Simulation summary

Calculations on neutral hydrogen in an interstitial position in Pt$_{3}$S$_{2}$Se$_{4}$ (P$\bar{3}$m1) (pure-element reservoirs, 36-atom supercell) with DFT-PBE (remark: doubtful: it includes the strain energy of another functional's geometry) yield a formation enthalpy of 0.74 eV.